trigonal Ir7RhNi2 (P3m1)
functional: HSE06
electronic density of states near the Fermi level (within about 0.2 eV): 0.872 states/eV per atom